Simulation summary

Crystal & Space group & Functional & Elastic tensor component C$_{11}$ [GPa] & Elastic tensor component C$_{12}$ [GPa] & Elastic tensor component C$_{13}$ [GPa] & Elastic tensor component C$_{22}$ [GPa] & Elastic tensor component C$_{23}$ [GPa] & Elastic tensor component C$_{33}$ [GPa] \\
\hline
K$_3$SiSe$_3$ & No. 12 & r2SCAN+rVV10 & 45.7 & 11.0 & 15.6 & 36.0 & 14.5 & 42.3 \\